With transition-state theory on ωB97M-V//r2SCAN+rVV10, we obtain for H2O adsorbed on a full inhibitor layer of aniline (bound by aniline + OH* → C6H6N* + H2O; 4.2 per nm²) on amorphous HfO2 with 6.7 OH per nm² (1.19 nm² cell) (remark: r2SCAN+rVV10 missed its lab check on layers' densities and losses; one patch of a glass that a learned potential made) an Arrhenius activation energy for molecular desorption (250 °C) of 0.90 eV, a lg(k_des/s⁻¹), molecular desorption, T = 150 °C of 5.5, a lg(k_des/s⁻¹), molecular desorption, T = 250 °C of 7.5, a lg(k_des/s⁻¹), molecular desorption, T = 350 °C of 8.9 and a lg(k_des/s⁻¹), molecular desorption, T = 450 °C of 9.9.

Calculations on MoO2Cl2 adsorbed on a full inhibitor layer of phenylphosphonic acid (bound by PhPO3H2 → PC6H6O3* + ½ H2; 2.0 per nm²) on Mo(110) (clean surface) (cell footprint 1.54 nm²) with transition-state theory on optB88-vdW//r2SCAN+rVV10 (remark: not checked against measurements; with estimated vibrations) yield an Arrhenius activation energy for molecular desorption (400 °C) of 2.19 eV, a lg(k_des/s⁻¹), molecular desorption, T = 250 °C of -3.0, a lg(k_des/s⁻¹), molecular desorption, T = 400 °C of 1.7 and a lg(k_des/s⁻¹), molecular desorption, T = 550 °C of 4.7.

With transition-state theory on r2SCAN+rVV10, we obtain for bis(acetylacetonato)dioxomolybdenum adsorbed on a full inhibitor layer of (dimethylamino)trimethylsilane (bound by SiMe3(NMe2) → SiC5H14N* + ½ H2; 2.0 per nm²), less one molecule per cell, on bare W(110) (1.48 nm² cell) (remark: not checked against measurements; with estimated vibrations) an Arrhenius activation energy for molecular desorption (250 °C) of 5.75 eV, a log10(A_des / s⁻¹) for molecular desorption at 250 °C of 22.9, a lg(k_des/s⁻¹), molecular desorption, T = 150 °C of -45.6, a lg(k_des/s⁻¹), molecular desorption, T = 250 °C of -32.5 and a lg(k_des/s⁻¹), molecular desorption, T = 350 °C of -23.6.

Calculations on MoO2Cl2 adsorbed on a full inhibitor layer of methanesulfonic acid (bound by MeSO3H → CH3SO3* + ½ H2; 5.6 per nm²), less one molecule per cell, on clean (100) surface of TiN (cell footprint 1.78 nm²) with transition-state theory on optB88-vdW//r2SCAN+rVV10 (remark: not checked against measurements; its electronic state is in doubt; with estimated vibrations) yield an Arrhenius activation energy for molecular desorption (400 °C) of 1.45 eV, a lg(k_des/s⁻¹), molecular desorption, T = 250 °C of 5.1, a lg(k_des/s⁻¹), molecular desorption, T = 400 °C of 8.2 and a lg(k_des/s⁻¹), molecular desorption, T = 550 °C of 10.2.

With transition-state theory on ωB97M-V//r2SCAN+rVV10, we obtain for RuO4 adsorbed on (101) surface of α-cristobalite SiO2 with 4.9 Si–H bonds per nm² (cell footprint 1.63 nm²) (remark: not checked against measurements; a lower, reacted state exists) an Arrhenius activation energy for molecular desorption (250 °C) of 0.21 eV, a lg(k_des/s⁻¹), molecular desorption, T = 150 °C of 12.4 and a lg(k_des/s⁻¹), molecular desorption, T = 250 °C of 12.9.

Calculations on (cyclopentadienyl)tris(dimethylamido)hafnium adsorbed on a full inhibitor layer of benzenethiol (bound by PhSH → C6H5S* + ½ H2; 1.9 per nm²) on Ru(0001) (clean surface) (cell footprint 1.57 nm²) with transition-state theory on rev-vdW-DF2//r2SCAN+rVV10 (remark: not checked against measurements; with estimated vibrations) yield an Arrhenius activation energy for molecular desorption (250 °C) of 0.65 eV, a lg(k_des/s⁻¹), molecular desorption, T = 150 °C of 11.3 and a lg(k_des/s⁻¹), molecular desorption, T = 250 °C of 12.8.